DFT results

We ran r2SCAN shifted to the HSE06 gap on Cl6 Ge1 Mg1 Na2 [R3] and found that its refractive index at long wavelengths is 1.83, its electronic permittivity is 3.35, its refractive index at 589 nm is 1.88, its birefringence at long wavelengths is 0.004, its birefringence at 589 nm is 0.003 and its Abbe number is 23.